Computed values

[harmonic transition-state theory on rev-vdW-DF2] NH2(ads) → NH(ads) + H(ads) on the W(110) surface (remark: this method missed its lab check on barriers): log10 of the forward rate constant in s⁻¹ (200 °C) = 9.0, log10 of the forward rate constant in s⁻¹ (300 °C) = 9.8, log10 of the forward rate constant in s⁻¹ (400 °C) = 10.3, log10 of the backward rate constant in s⁻¹ (300 °C, per site at unit coverages) = 0.0
[PBE0-D3(BJ)] gas-phase reaction Si3H8 → Si(SiH3)2 + H2 (remark: the same calculation in ωB97M-V missed its lab check; the saddle lies below the separated products): activation enthalpy at 298 K (one step) = 189.7 kJ/mol, activation entropy at 298 K and 1 bar (one step) = 5 J/(mol K)
[r2SCAN+rVV10//rev-vdW-DF2] Al3Ta in I4/mmm, (103) surface, outer planes as cut: Al/Ta/Al/Al at depths of 0.0/0.6/1.1/1.7 Å, axes: 3.8 × 3.8 × 8.6 Å (remark: not checked against measurements): surface energy (at mid-range chemical potentials) = 3.0 J/m2
[DFT-r2SCAN] amorphous InGaZnO4, In atom (with a share of the trapped electrons; neighbours O at 2.10, 2.14, 2.17 and 2.38 Å; nearest metal In at 2.80 Å; 2.7 Å from the defect) at interstitial H (charge -1; as a hydroxyl; nearest metals Zn at 2.2 Å, Ga at 2.4 Å, Ga at 2.6 Å, In at 2.7 Å and Ga at 3.1 Å) (remark: such values missed their lab check, which had only other elements; a learned potential made the glass; the structure isn't a minimum in HSE06; metals trap two of the electrons, and in HSE06 such forms are almost never as stable as charge +1; includes a lasting rearrangement of the glass): quadrupole coupling C_Q of ¹¹⁵In = -263 MHz, field-gradient asymmetry η = 0.28
[DFT-PBEsol] β-phase Si3N4 (0001) surface with areal densities of 6.0 NH2/nm² and 6.0 NH/nm², band of the symmetric N-C stretch of CH3 bonded to N (mixed with the rock of CH3 bonded to N; 2 modes per cell) at the reacting site after the step N-H* + HfCp(NMe2)3 → N-Hf(C5H5)(NMe2)2* + HNMe2, lateral cell size 1.5 nm² (remark: such values missed their lab check in r2SCAN+rVV10; the product may have lower forms): harmonic wavenumber (intensity-weighted mean) = 964 cm-1
[DFT-HSE06] Zn-Hf co-doped wurtzite Al0.67Sc0.33N with 8.33% Zn and 8.33% Hf on the cation sites, fully relaxed, single Al24Sc16Hf4Zn4N48 SQS, single domain (remark: not checked against measurements; functionals disagree widely): piezoelectric constant e33 = 3.17 C/m²
[r2SCAN + T-matrix and Boltzmann transport] zinc-blende GeSi in F-43m, niobium atom occupying a silicon lattice site, ordered structure, charge state -1, 2 unpaired electrons, phonon-carrier scattering neglected, defect concentration 1×10²⁰ cm⁻³, T = 300 K, RTA (remark: this method missed its lab check on dopants that give free carriers; leaves out scattering by the defect's spin or reorientation; the real, disordered material conducts heat much less well): phonon frequency (below which 50% of the heat is carried) = 1.4 THz, phonon mean free path (below which 50% of the heat is carried) = 670 nm
[transition-state theory on optB88-vdW//r2SCAN+rVV10] methylated amorphous SiO2 with 2.8 × 10¹⁴ Si-CH3/cm² and 1.4 × 10¹⁴ OH/cm² (SiOCH model), TaCl5 adsorbed, lateral cell area: 1.45 nm² (remark: not checked against measurements; one patch of a glass that a learned potential made; the slab may have a lower form): Arrhenius activation energy of molecular desorption (250 °C) = 0.90 eV, log10 of the rate constant of molecular desorption in s⁻¹ (150 °C) = 6.8, log10 of the rate constant of molecular desorption in s⁻¹ (250 °C) = 8.9, log10 of the rate constant of molecular desorption in s⁻¹ (350 °C) = 10.3, log10 of the rate constant of molecular desorption in s⁻¹ (450 °C) = 11.2
[r2SCAN+rVV10] non-crystalline SiC hydrogenated to 42 at.% H (cell formula Si40C44H60), one Ne atom, static geometry at the minimum-energy site of one simulation cell, centre 2.33 Å from the closest atom of the guest-free glass, closest contact Ne···H = 2.38 Å (remark: the glass is a bond-switching model): harmonic wavenumber of the guest with the glass held still (highest mode) = 120 cm-1, harmonic wavenumber of the guest with the glass held still (2nd highest mode) = 90 cm-1, harmonic wavenumber of the guest with the glass held still (3rd highest mode) = 40 cm-1
[DFT-r2SCAN] O2_i molecule in a-In-Ga-Zn-O at an In:Ga:Zn atomic ratio of 2:1:1, site adjoining a void, optimized at q = 0 to O2 of spin multiplicity 3, one O with a 2.43 Å bond to In, the other with no M–O bond (remark: a learned potential made the glass; not checked against measurements, and a related check on crystals missed; one site in one model): transition level below conduction band (0/-2) = 0.39 eV, transition level below conduction band (0/-1) = 0.61 eV, transition level below conduction band (-1/-2) = 0.17 eV
[DFT (LDA)] polar orthorhombic Hf0.5Zr0.5O2 containing Ge on 6.25% of cation sites and uncompensated V_O on 1.56% of O sites, no applied stress, one quasirandom Hf15Zr15Ge2O63 supercell, single-domain homogeneous reversal by way of the T phase (P4_2/nmc) (remark: the same calculation in r2SCAN+rVV10 missed its lab check; the tetragonal structure is distorted; real films switch at far lower fields): intrinsic coercive field from the path's steepest slope (forward) = 11.1 MV/cm, intrinsic coercive field from the path's steepest slope (backward) = 8.2 MV/cm
[HSE06 on r2SCAN+rVV10 geometries] wurtzite GaN with Zn on 4.17% of the cation sites and Si on 4.17% of the cation sites, stress-free, one quasi-random Ga44Zn2Si2N48 cell, uniform polarization reversal through the layered hexagonal structure: calculated band gap (at the transition state) = 2.7 eV
[rev-vdW-DF2] AlH(Me-amd) on NiAl(110) terminated by both Al and Ni, Me-amd: N,N'-dimethylacetamidinate (remark: this method missed its lab check): formation energy (against Al(s), CH4(g), NH3(g) and H2(g)) = 2.09 eV
[RPBE on r2SCAN+rVV10 geometries] single Sb atom on free-standing ML 1H-WSe2 with a pair of nearest-neighbour vacant Se columns (remark: the same calculation in r2SCAN+rVV10 missed its lab check): binding energy (at its deepest site, against the free atom, positive if bound) = 2.29 eV, energy relative to the free atom (at the transition state for passing through) = -0.18 eV, energy relative to an adatom on the pristine sheet (at its deepest site) = -2.37 eV, energy relative to an adatom on the pristine sheet (at the transition state for passing through) = -0.26 eV
[optB88-vdW//rev-vdW-DF2] the reaction cyclo[CH(Si)CHCHCHCH]* → (Cp)* + Si* on Si-terminated NbSi2(10-12) (remark: not checked against measurements): reaction energy (each species adsorbed separately) = 0.15 eV
[DFT-r2SCAN] amorphous In-Ga-Zn-O (In:Ga:Zn = 5:1:6), O atom (bonded to 1 Ga and 3 Zn; 3.43 Å from the defect) at an O vacancy holding one H (charge +1; as H on metal; the missing O was bonded to 2 In and 2 Zn; nearest metals Zn at 2.0 Å, In at 2.2 Å, Zn at 2.2 Å, In at 2.3 Å and Ga at 3.7 Å) (remark: such values missed their lab check; a learned potential made the glass): quadrupole coupling C_Q of ¹⁷O = -2.92 MHz, field-gradient asymmetry η = 0.17
[r2SCAN+rVV10] bare (111) face of copper, reaction Ru(EtCp)2 → C14H17Ru* + H* (by C-H scission; Ru(EtCp)2 = bis(ethylcyclopentadienyl)ruthenium) at a full inhibitor layer of diethyl sulfide (bound by Et2S → C4H9S* + ½ H2; 2.7 per nm²), lateral cell area: 1.48 nm² (remark: an unconfirmed saddle; the inhibitors move aside, over an unknown barrier): Bader charge of the reacting C atom at the transition state = -0.18 e, Bader charge of the reacting H atom at the transition state = -0.12 e
[ωB97M-V//ωB97X-D3(BJ)] gas-phase dissociation BCl2(OMe)⁻ → BCl2 + OCH3⁻ (remark: not checked against measurements; the ion is at best metastable): dissociation energy at 0 K = 3.99 eV
[r2SCAN with semicore states] amorphous In-Ga-Zn oxide (In:Ga:Zn = 2:3:1), O atom (bonded to 3 Ga at 1.80 to 1.90 Å), defect-free, quenched sample 1 (remark: such values missed their lab check; a learned potential made the glass): quadrupole coupling C_Q of ¹⁷O = 5.17 MHz
[PBEsol ΔSCF on r2SCAN+rVV10 geometries] Ir(111)-(2×2) with 0.25 ML of O in fcc sites, F atom (bonded to Ir of the surface; F-surface Ir 1.94 Å) of reacted NF3 (split into NO (with O from the slab, with no bond to the surface) and 3 × F (on Ir)), adsorption density 0.98 nm⁻² (remark: not checked against measurements; other products may be lower): core-level F 1s binding-energy shift (relative to F bonded to N in gaseous NF3, after adding the adsorbate-free surface's work function) = -7.01 eV
[scalar-relativistic ωB97M-V] free pair of neutral neon and tellurium atoms, lowest-lying state found, measured from the free-atom dissociation limit (remark: not checked against measurements): interaction energy (0.2 Å apart) = 9389.7 eV, interaction energy (0.25 Å apart) = 5783.2 eV, interaction energy (0.3 Å apart) = 3826.9 eV, interaction energy (0.35 Å apart) = 2669.7 eV, interaction energy (0.4 Å apart) = 1908.8 eV, interaction energy (0.45 Å apart) = 1379.6 eV
[DFT-r2SCAN] titanium disilicide (TiSi2) in Fddd, suspended 1.21 nm diameter [100]-oriented nanowire, crystal axes a, b, c in increasing length, each repeating unit containing 39 atoms as Ti13Si26 (remark: this method missed its lab check on elements' work functions; partly reconstructed from the ideal cut): work function = 4.18 eV
[r2SCAN with HSE06 band edges] tetragonal perovskite barium titanate, germanium atom occupying a titanium lattice site, under the most favourable growth conditions for the dopant, Δμ_Ge = 0 eV and Δμ_Ti = -4.54 eV relative to the elemental phases (remark: the perfect host is probably unstable at 0 K; not checked against measurements): formation energy with Fermi level at valence band top (charge +2) = 0.32 eV, formation energy with Fermi level at valence band top (charge 0) = 0.75 eV, formation energy with Fermi level at valence band top (charge -2) = 7.76 eV, formation energy with Fermi level in mid gap = 0.75 eV
[DFT-PBEsol] Pbca HfO2 doped with V on 12.5% of cation sites, charge-compensated by vacancies on 3.12% of cation sites, fully relaxed, single Hf27V4O64 SQS (remark: not checked against measurements): shortest edge of the pseudocubic cell = 4.943 Å, middle edge of the pseudocubic cell = 5.036 Å, longest edge of the pseudocubic cell = 5.189 Å